First-principles data

Task: estimate the DFT (PBEsol) result for Cu diffusion along the Σ13 (31-40)[0001] symmetric tilt grain boundary in hcp Ru (remark: the same calculation in r2SCAN missed its lab check).
Answer: segregation energy from its most stable site in bulk Ru (negative if bound) -0.78 eV